First-principles data

Formula & Space group & Method & Formation enthalpy [eV atom⁻¹] \\
\hline
RhCu6Zn & P-6m2, No. 187 & r²SCAN & 0.0 \\
Co2Ni6Pt & C2/m, No. 12 & r²SCAN & 0.0 \\
AuZn2Ga & P21/m, No. 11 & r²SCAN & -0.1 \\
Ba4Sb2O9 & P63/mmc, No. 194 & r²SCAN & -2.5 \\
Sc4RhCu2Zn & R-3m, No. 166 & r²SCAN & -0.5 \\
NaErSe2 & R-3m, No. 166 & r²SCAN & -2.0 \\
Ag7RhF12 & R-3, No. 148 & r²SCAN & -1.3 \\
Ta4Ge2C & Pbam, No. 55 & r²SCAN & -0.5 \\
Ca6BiSb3 & Cmc21 & r²SCAN+rVV10 & -1.1 \\
Hg2F5 & P-1, No. 2 & r²SCAN & -1.4 \\
Cs2Gd6N2Te7 & C2/m, No. 12 & r²SCAN+rVV10 & -1.7 \\
Na5Al(PO4)2F2 & P-3 & r²SCAN & -2.7 \\
C2H9N4NaO3S & P-1 & r²SCAN+rVV10 & -0.5 \\
CaBiO2(NO3) & Imm2, No. 44 & r²SCAN+rVV10 & -1.4 \\
CrFe6Al3 & P21/m, No. 11 & r²SCAN & -0.1 \\
C13H8CuN7S & P21/m, No. 11 & r²SCAN+rVV10 & 0.1 \\